Computed values

We ran r2SCAN+U+rVV10 on monoclinic Fe12 H26 O27 Si1 (space group Cm) and found that its shear modulus is 11 GPa and its Young's modulus is 28 GPa.
When orthorhombic O4 Sc3 (space group Cmcm) is calculated with DFT (r2SCAN), the volume is 11.1 Å³ per atom.
We ran revTPSS on hexagonal Ge3 Sc2 Y3 (space group P6₃/mcm) and found that its formation energy is -0.95 eV per atom.
When hexagonal silicon diiodide (space group P6₃/m) is calculated with r2SCAN+rVV10, the magnetic moment is 0.00 μB per atom.
When monoclinic N4 Sc4 Zr1 (space group C2/m) is calculated with DFT (r2SCAN), the density is 4.67 g/cm³, the energy above competing phases is 31 meV/atom, the cohesive energy is 6.47 eV/atom and the states at Fermi level is 0.26 per eV per atom.
We ran r2SCAN+rVV10 on a hexagonal B4 Tb1 Y1(112̄4) slab (space group P6/mmm) and found that its surface energy is 2.21 J/m².
We ran HSE06+D3 on monoclinic As1 S2 Sb2 (space group C2/m) and found that its formation energy is -0.22 eV per atom.
We ran DFT (r2SCAN) on orthorhombic Ge5 Sb5 Ti4 W1 (space group Fmmm) and found that its magnetic moment is 0.00 μB per atom.
When trigonal Mo12 Pt1 S24 (space group P3m1) is calculated with HSE06+D3, the formation energy is -0.90 eV per atom.
When hexagonal Bi1 K3 Pt3 Si2 (space group P6̄2m) is calculated with DFT-PBEsol, the bulk modulus is 68 GPa.
We ran r2SCAN+rVV10 on the (001) surface of Os2Te3Se (space group P21) and found that its surface energy is 1.25 J/m².
When tetragonal Cu12 Ga3 Rh1 (space group P4/mmm) is calculated with DFT (r2SCAN), the density is 9.21 g/cm³, the energy above competing phases is 29 meV/atom, the cohesive energy is 3.91 eV/atom and the states at Fermi level is 0.27 per eV per atom.